When the etch step (*O)3Si(OCH3) + H2O(g) → (*O)2Si(OCH3)(OH) + *OH (H2O breaking the Si-O back bond) on (101)-oriented α-cristobalite SiO2 with 4.9 single surface silanol groups per square nanometer (1.63 nm² surface cell) is calculated with HSE06-D3(BJ)//r2SCAN+rVV10 with a CCSD(T) cluster correction (remark: not checked against measurements), the adsorption energy before reaction (negative if bound) is -0.67 eV and the reaction energy (from the separated reactants to the product) is 0.71 eV.

When the etch step (*Si)(*SiF)SiF2 + HF(g) → (*Si)SiF3 + *SiHF (HF breaking the Si-Si chain bond; once the site has reacted with 1 F2) on Si(110), with one F on each top Si atom (1.25 nm² cell) is calculated with RPBE//r2SCAN+rVV10 (remark: not checked against measurements), the adsorption energy before reaction (negative if bound) is 0.03 eV and the reaction energy (from the separated reactants to the product) is -0.26 eV.